DFT results

LiZn (space group Pm-3m), (110)-oriented surface, 8.6-Å-thick slab by PBEsol -> surface energy 0.65 J/m2
β-ruthenium tetraphosphide (space group P-1), (010)-oriented surface, 13.2-Å-thick slab by PBEsol (remark: doubtful: it includes the strain energy of another functional's geometry) -> surface energy 1.85 J/m2